Simulation summary

Calculations on solid Li4(C4F9O)4 (C4F9O has SMILES [O-]C(C(F)(F)F)(C(F)(F)F)C(F)(F)F) (molecular crystal, space group P21/c, 4 formula units per primitive cell) with rev-vdW-DF2 yield a mean Li-F bond length of 2.176 Å, a mean Li-O bond length of 1.966 Å, a mean bridged Li-Li distance of 2.744 Å, a shortest intermolecular F-F contact of 2.73 Å, a shortest intermolecular F-C contact of 3.33 Å and a shortest intermolecular C-C contact of 4.09 Å.